formula & space group & case & functional & remark & result \\
\hline
TaP (tantalum phosphide) & #109 & point defect Mo_Ta, substitution level 1/18 & DFT-r2SCAN & doubtful: the k-mesh, or the interpolation on it, may be too coarse & c 11.40 angstrom \\
BaAu3Si & R3m & (11-20) surface, 6.8 Å film & DFT-HSE06 & doubtful: it includes the strain energy of another functional's geometry & E_surf 0.78 J/m2 \\
(110) Rh4NiIn5 surface & #123 & 8.8 Å thick film & r²SCAN+rVV10 & - & E_surf 1.49 J/m2 \\
Pb5Sn2Se7 & #12 & point defect P_Se (site 4 of 4), substitution level 1/14 & DFT-HSE06 & - & calculated energy separation between the highest filled and lowest empty states 0.000 eV \\